GGA-PBE gives ordered SnGe<sub>0.5</sub>Si<sub>1.5</sub>N<sub>4</sub> [Pm, no. 6] (biaxially strained by -2% in the (010) plane) a longest distance from N to its first shell of neighbours of 2.064 Å and a strain normal to the (010) plane of 0.741 %. GGA-PBEsol gives ordered MgSn<sub>0.25</sub>Ge<sub>0.25</sub>Si<sub>0.5</sub>N<sub>2</sub> [P1, no. 1] (uniaxial strain ∥ [001]: -1%) a longest distance from N to its first shell of neighbours of 2.109 Å and a mean transverse strain of 0.327 %. GGA-PBEsol gives Ge3Si3N8 [Pm] (-1.5% biaxial strain in the (100) plane) a longest distance from N to its first shell of neighbours of 1.847 Å and a strain normal to the (100) plane of 1.220 %. GGA-PBE predicts that VNCl [Cmmm] has a longest distance from N to its first shell of neighbours of 1.972 Å. GGA-PBE gives BaCeNCl<sub>3</sub> [Ima2, no. 46] (biaxially strained by +2.4% in the (001) plane) a longest distance from N to its first shell of neighbours of 2.100 Å and a strain normal to the (001) plane of 0.691 %. GGA-PBE gives ordered Hf<sub>0.5</sub>Ti<sub>0.5</sub>N [Pmmn, no. 59] a longest distance from N to its first shell of neighbours of 2.270 Å. PBE+D3(BJ) gives AlB<sub>5</sub>N<sub>6</sub> [Amm2, no. 38] (external pressure of 4.5 GPa) a longest distance from N to its first shell of neighbours of 1.535 Å and a change in volume of -9.364 %. GGA-PBE predicts that HfTaNb2N4 [C2/m] (+2% uniaxial strain along [100]) has a longest distance from N to its first shell of neighbours of 2.382 Å and a mean transverse strain of -0.669 %. GGA-PBE predicts that ZrCr<sub>3</sub>N<sub>4</sub> [Cmmm, no. 65] has a longest distance from N to its first shell of neighbours of 2.218 Å. GGA-PBE predicts that TaNb<sub>2</sub>N<sub>3</sub> [Amm2, no. 38] (uniaxial strain ∥ [100]: +2%) has a longest distance from N to its first shell of neighbours of 2.238 Å and a mean transverse strain of -0.397 %. r²SCAN predicts that B<sub>3</sub>N<sub>2</sub>P [Imm2, no. 44] (uniaxial strain ∥ [100]: -0.8%) has a longest distance from N to its first shell of neighbours of 1.657 Å and a mean transverse strain of 0.087 %. GGA-PBE gives ordered Zr<sub>0.25</sub>Ti<sub>0.75</sub>N [C2/m, no. 12] (uniaxial strain ∥ [001]: -1.5%) a longest distance from N to its first shell of neighbours of 2.230 Å and a mean transverse strain of 0.392 %.